First-principles data

crystal & space group & method & remark & formation energy from the elements [eV per atom] & lab value \\
\hline
Li2O & P42/mnm & PBEsol & - & -1.82 & Li2O (fluorite type, Fm-3m): formation enthalpy -142.4 kcal/mol (298 K) \\
Bi₄Sb₂Se₉ & Cm & r²SCAN+rVV10 & doubtful: it includes the strain energy of another functional's geometry & -0.38 & - \\